With r2SCAN with spin–orbit coupling, we obtain for n-type carriers in trigonal Sr<sub>2</sub>Zn<sub>2</sub>O<sub>2</sub>TeS (P3m1, #156) (remark: The undoped crystal's own electrons and holes change the coefficient by 10 μV/K or more up to 10¹⁸ per cm³ at 900 K, and the second set's often at heavier doping and lower temperature too. Those values hang on the gap, and on giving electrons and holes the same relaxation time. r2SCAN usually makes a gap too narrow. HSE06 gives these bands a gap of 1.30 eV) a S at carrier concentration 1e+18 cm⁻³ and T = 300 K of -348 μV K⁻¹, a S at carrier concentration 1e+19 cm⁻³ and T = 300 K of -166 μV K⁻¹ and a S at carrier concentration 1e+20 cm⁻³ and T = 300 K of -52 μV K⁻¹.

With r²SCAN, we obtain for BiGeF7 (P21) (remark: signs depend on the cell's orientation) a d14 coefficient of -1.3 pC/N, a d16 coefficient of -5.0 pC/N, a d21 coefficient of -1.2 pC/N, a d22 coefficient of -5.9 pC/N, a d23 coefficient of 0.3 pC/N and a d25 coefficient of -4.1 pC/N.

Calculations on rhombohedral Mg<sub>2</sub>ScCr<sub>3</sub>Se<sub>8</sub> (R-3m, #166) (calculated at 600 K) with r²SCAN yield a lattice thermal conductivity along the a axis within a single 100 nm grain of 2.6 W/m·K, a single-grain lattice thermal conductivity κ<sub>l</sub> (b axis, 100 nm grain) of 2.6 W/m·K and a lattice thermal conductivity κ<sub>L</sub> of an individual 100 nm crystallite along the c axis of 2.8 W/m·K.

With HSE06 with spin–orbit coupling, we obtain for free holes in orthorhombic Al<sub>2</sub>O<sub>3</sub> (Pbcn, #60) a maximum power factor per unit relaxation time (PF/τ) at room temperature of 8.9 ×10¹⁰ W/(m K² s), a maximum power factor per unit relaxation time (PF/τ) at 600 K of 25 ×10¹⁰ W/(m K² s) and a maximum power factor per unit relaxation time (PF/τ) at 900 K of 33 ×10¹⁰ W/(m K² s).

With r²SCAN, we obtain for CaSiN2 (Pbca) a total (electronic + ionic) dielectric constant of 14.8.

With r²SCAN, we obtain for rhombohedral Ba<sub>3</sub>Sc<sub>4</sub>O<sub>9</sub> (R-3, #148) an orientation-averaged linear CTE (100 K) of 5.7 ×10⁻⁶ K⁻¹, an orientation-averaged linear CTE (200 K) of 9.0 ×10⁻⁶ K⁻¹, an orientation-averaged linear CTE (300 K) of 10.4 ×10⁻⁶ K⁻¹, an orientation-averaged linear CTE (400 K) of 11.2 ×10⁻⁶ K⁻¹, an orientation-averaged linear CTE (500 K) of 11.5 ×10⁻⁶ K⁻¹ and an orientation-averaged linear CTE (700 K) of 11.9 ×10⁻⁶ K⁻¹.

With r2SCAN+rVV10, we obtain for cubic Hg<sub>3</sub>Se<sub>2</sub>Cl<sub>2</sub> (I2<sub>1</sub>3, #199) (calculated at 300 K) a lattice thermal conductivity (k<sub>L</sub>) of 0.62 W/m·K, an isotopically pure lattice thermal conductivity of 0.62 W/m·K, a polycrystalline lattice thermal conductivity (100 nm grain size) of 0.48 W/m·K, a lattice component of thermal diffusivity of 0.41 mm²/s, a constant-volume volumetric heat capacity ρc_v of 1.51 MJ/(m³ K) and a specific-heat-weighted anharmonic phonon linewidth in percent of frequency of 5.7.

With r²SCAN, we obtain for monoclinic BaYF<sub>5</sub> (C2/c, #15) a root-mean-square displacement of Ba along one axis at 0 K of 0.037 angstrom, a root-mean-square displacement of Y along one axis at 0 K of 0.036 angstrom and a root-mean-square displacement of F along one axis at 0 K of 0.064 angstrom.